DFT results

DFT (r2SCAN) run on CuIn₈Y₂ (No. 123) finished: nearest neighbours (Cu–In) = 2.76 Å, nearest neighbours (In–In) = 2.96 Å, nearest neighbours (Y–In) = 3.24 Å
DFT (r2SCAN) run on Ru₃W (No. 25) finished: nearest neighbours (Ru–Ru) = 2.67 Å, nearest neighbours (W–Ru) = 2.68 Å
DFT (r2SCAN) run on AlCa₃Zn (No. 63) finished: nearest neighbours (Ca–Al) = 3.17 Å, nearest neighbours (Ca–Zn) = 3.18 Å
DFT (r2SCAN) run on CuF₆NaPd (No. 102) finished: nearest neighbours (Cu–F) = 1.95 Å, nearest neighbours (Pd–F) = 2.05 Å, nearest neighbours (Na–F) = 2.20 Å
DFT (r2SCAN) run on AlO₆Sr₂Zr (No. 225) finished: nearest neighbours (Al–O) = 1.89 Å, nearest neighbours (Zr–O) = 2.07 Å, nearest neighbours (Sr–O) = 2.81 Å
DFT (r2SCAN) run on Al₁₀CaCr₂ (No. 129) finished: nearest neighbours (Cr–Al) = 2.56 Å, nearest neighbours (Al–Al) = 2.64 Å, nearest neighbours (Ca–Al) = 3.18 Å
DFT (r2SCAN) run on SrPd5H8 (P1) finished: nearest neighbours (Pd–H) = 1.72 Å, nearest neighbours (Sr–H) = 2.51 Å
DFT (r2SCAN) run on Ag₅In (No. 155) finished: nearest neighbours (Ag–Ag) = 2.93 Å, nearest neighbours (Ag–In) = 2.93 Å
r2SCAN+rVV10 run on C₇H₉LiO₉S (No. 2) finished: nearest neighbours (H–O) = 0.97 Å, nearest neighbours (H–C) = 1.08 Å, nearest neighbours (C–O) = 1.23 Å, nearest neighbours (C–C) = 1.38 Å, nearest neighbours (O–S) = 1.45 Å, nearest neighbours (Li–O) = 1.87 Å
DFT (r2SCAN) run on LiS₄SbZr (No. 74) finished: nearest neighbours (Li–S) = 2.47 Å, nearest neighbours (Zr–S) = 2.56 Å, nearest neighbours (Sb–S) = 2.71 Å
DFT (r2SCAN) run on LaNi₄Sn (No. 65) finished: nearest neighbours (Ni–Ni) = 2.50 Å, nearest neighbours (Ni–Sn) = 2.57 Å, nearest neighbours (La–Ni) = 2.77 Å
DFT (r2SCAN) run on Ca₃Cu₆Si₂ (No. 229) finished: nearest neighbours (Cu–Si) = 2.46 Å, nearest neighbours (Ca–Cu) = 2.94 Å